Computed values

With LDA, we obtain for the (001) CrB-type strontium monogermanide surface [Cmcm] (18.6 Å film) a work function of 2.97 eV. Calculations on Hf2Zr3C2N3 [I4/mmm] with PBEsol yield a volume of 12.0 Å³ per atom. With LDA, we obtain for a 2D form of aluminium monotelluride [C2/m] (1 layer) a calculated smallest direct gap of 1.848 eV. With r2SCAN, we obtain for the (100) Ga2CuHf2 surface [P4/mbm] (6.3 Å film) (remark: doubtful) a density of states within about 0.2 eV of the Fermi level of 0.801 states/eV per atom. With HSE06, we obtain for SnPb3S2Se2 [Pmm2] a calculated widest gap near the Fermi level of 0.405 eV and a calculated gap between filled and empty levels of 0.405 eV. With MS-PBEl, we obtain for Bi on the In site in NaCl-type indium(II) telluride (1 in 16) a density of states within about 0.4 eV of the Fermi level of 0.445 states/eV per atom. With LDA, we obtain for a neutral In antisite on the Sc site in Al3InSc2N6 [P-3m1] (48-atom cell) a calculated widest gap near the Fermi level of 1.305 eV and a calculated gap between filled and empty levels of 1.305 eV. Calculations on the (10-10) GaCu2RuSc4 surface [R-3m] (5.3 Å film) with HSE06 yield a work function of 3.37 eV. Calculations on SnZn6Ag6 [C2/m] with optB88-vdW yield a density of states within about 0.4 eV of the Fermi level of 0.273 states/eV per atom. With rev-vdW-DF2, we obtain for Na on the Al site (6-fold site) in Al3Pt2 [P-3m1] (1 in 18) (remark: doubtful: it includes the strain energy of another functional's geometry) a substitution energy of 1.99 eV. With HSE06, we obtain for the (110) Al2Pd surface [Fm-3m] (10.4 Å film) (remark: doubtful: it includes the strain energy of another functional's geometry) a surface energy of 1.37 J/m². With PBEsol, we obtain for a neutral C interstitial in AgZr4 [I4/mmm] (25-atom cell) a density of states within about 0.4 eV of the Fermi level of 0.936 states/eV per atom. Calculations on ordered Zr3Se0.5S1.5 [Amm2] with PET-MAD-S 1.6 (machine-learned potential) yield a formation energy of -1.38 eV per atom. Calculations on the (100) surface of MgZrRh [P4/nmm] (16.2 Å film) with r²SCAN+D3(BJ)-ATM yield a density of states within about 0.2 eV of the Fermi level of 0.595 states/eV per atom. With r2SCAN, we obtain for a neutral Ba-site vacancy (12-fold site) in GaBa [I4/mmm] (64-atom cell) a mean outward shift of the defect site's first shell of neighbours of -0.106 Å and a largest shift of a host atom of 0.506 Å. Calculations on a (100) thin film of CdPb4Te5 (about 8 Å thick ({322} on the underlying cubic axes), with S for the outermost Te) with HSE06 yield a calculated band gap of 0.89 eV.